La2PSb2Sc2 in I4/mmm, no. 139 | PET-OMat-S (machine-learned potential) | K0: 61 GPa
BaSr2Mg2As4 in C2/m | PET-OMat-S (machine-learned potential) | K0: 42 GPa
zinc-blende CdS in F-43m | PBEsol0 | K0: 67 GPa [measured: CdS (hexagonal, P63mc): bulk modulus = 59 GPa (polycrystal, 293 K)]
BaSr3Au4Sn4 in C2/m | PET-MAD-S 1.6 (machine-learned potential) (remark: doubtful: it relaxed to a cell whose proportions differ from the given one's by over 8%) | K0: 46 GPa
Be3Mn4O12SeSi3 in P-43n, no. 218 | r2SCAN (remark: not the ground state) | K0: 124 GPa
Ca2CdO3 in Immm, no. 71 | SevenNet-l3i5+D3(BJ) (machine-learned potential) | K0: 115 GPa
Nb3PtS8 in P-3m1 | rVV10 | K0: 41 GPa
Mn4MoV5 in P4/mmm, no. 123 | PBEsol | K0: 258 GPa
ordered Sr3In0.5Al0.5 in I4/mmm, no. 139 | PET-OMat-S (machine-learned potential) | K0: 16 GPa
NiAs-type NiTe in P63/mmc | r2SCAN | K0: 106 GPa [measured: bulk modulus = 103 GPa]
AuPSr in P213, no. 198 | PBEsol | K0: 62 GPa
Nb8Ta3 in C2/m, no. 12 | PET-OMat-S (machine-learned potential) | K0: 172 GPa